| compound | symmetry | method | result |
|---|---|---|---|
| Al2NbO5 | Pnnm | DFT-r2SCAN | calculated minimum direct energy gap 0.98 eV |
| BeSiN2 | P-4m2 | DFT-HSE06 | calculated minimum direct energy gap 4.92 eV |
| Co3(BO3)2 | Pnnm | r²SCAN+U | calculated minimum direct energy gap 3.35 eV |
| Be2CON2 | Fmm2 | r²SCAN+rVV10 | calculated minimum direct energy gap 3.29 eV |
| Ge3N4 | Pnma | DFT-HSE06 | calculated minimum direct energy gap 3.05 eV |
| CrV2O5 | Cc | DFT-HSE06 | calculated minimum direct energy gap 2.23 eV; mass density 4.83 g cm⁻³ |
| ReBr2Cl2 | Cmmm | DFT-HSE06 | calculated minimum direct energy gap 1.24 eV |
| Mn2Si3O8 | P-1 | DFT-HSE06 | calculated minimum direct energy gap 4.84 eV |